Simulation summary

wurtzite aluminium nitride(10-10) surface, 5.4 Å film by PBEsol+D3(BJ) → ionization potential 5.73 eV; vs experiment: AlN (P63mc): ionisation energy 9.5 eV (air-exposed epitaxial film, unchanged after sputter and anneal, synchrotron ARUPS)